Formula, Space group, Case, Functional, Remark, Result, experiment
Zr2VFe3, R-3m, at 16 GPa, r2SCAN, doubtful, volume 13.8 Å³ per atom, -
CoRuAu2, I-4m2, on the lattice of RuRhAu2, HSE06, without LO-TO splitting, highest phonon wavenumber at q = 0 (without LO–TO splitting) 188 cm^-1, -
AlWMoTi3, "I4/mmm, No. 139", -, r²SCAN+rVV10, -, density of states within about 0.4 eV of the Fermi energy 0.954 states/eV per atom, -
Sn2ZnBeN4, "I-4, No. 82", -, PET-MAD-S 1.6+D3(BJ) (machine-learned potential), -, ΔEf -0.33 eV per atom, -
Ca2Sr6N4Se, "R3m, No. 160", "+1.6% biaxial strain in the (0001) plane, other dimensions held", PET-MAD-S 1.6 (machine-learned potential), -, frequency of the lowest Γ-point optical mode (negative values denote imaginary frequencies) 54.62 cm^-1, -
TaKAs2, "I-42d, No. 122", -, WC, -, ΔEf -0.15 eV per atom, -
Cu3CaB, "P-6m2, No. 187", -, r2SCAN, -, ΔEf 0.16 eV per atom, -
Sn3Nb4Sc4Ge, "I4mm, No. 107", -, r²SCAN+rVV10, -, volume 20.8 Å³ per atom, -
MgBaO2, "P4/nmm, No. 129", -, MS2, -, ΔEf -2.76 eV per atom, -
scheelite-type SrMoO4, I41/a, -, r2SCAN, -, calculated VBM–CBM gap 4.16 eV, -
Ti2La2O7, "C2/m, No. 12", -, r2SCAN, -, calculated VBM–CBM gap 4.58 eV, Ti2La2O7 (P21): optical gap = 4.0 eV
GeSi4C5, "I-4, No. 82", -, LDA, doubtful: it includes the strain energy of another functional's geometry, ΔEf -0.16 eV per atom, -